Simulation summary

According to GGA-PBE, MnAlSi (space group I4mm) has a magnetic moment of 0.00 μB per atom.
At the GGA-PBE level, SbI3 (space group R-3) shows a magnetic moment of 0.00 μB per atom.
According to r2SCAN+rVV10, CdPoO3 (space group Cc) has a magnetic moment of 0.00 μB per atom.
According to r2SCAN+rVV10, Fe3Cl8 (space group P2/m) has a magnetic moment of 0.00 μB per atom.
According to GGA-PBE, SrPdF4 (space group I4/mcm) has a magnetic moment of 0.00 μB per atom.
According to r2SCAN+U, Al3V3O8 (space group R-3m) has a magnetic moment of 0.00 μB per atom.
According to r2SCAN+rVV10, FeIn2O4(OH) (space group R3m) has a magnetic moment of 0.00 μB per atom.
According to GGA-PBE, Rb2ZnOS (space group Cmc21) has a magnetic moment of 0.00 μB per atom.
At the GGA-PBE level, ZrVSi (space group P4/nmm) shows a magnetic moment of 0.00 μB per atom.
At the r2SCAN+rVV10 level, Fr3AlCl6 (space group P42/m) shows a magnetic moment of 0.00 μB per atom.
At the r2SCAN+rVV10 level, BaZnGeF6 (space group P21/m) shows a magnetic moment of 0.00 μB per atom.
According to r²SCAN, NaPd (space group P63/mmc) has a magnetic moment of 0.00 μB per atom.
At the HSE level, Li2TiN2 (space group P-4m2) shows a magnetic moment of 0.00 μB per atom.
According to HSEsol, Rb2BiCuCl6 (space group Fm-3m) has a magnetic moment of 0.00 μB per atom.
At the GGA-PBE level, LaFe2Co2 (space group I4/mmm) shows a magnetic moment of 1.47 μB per atom.
According to r²SCAN, AcMn2GeN (space group Cmcm) has a magnetic moment of 0.00 μB per atom.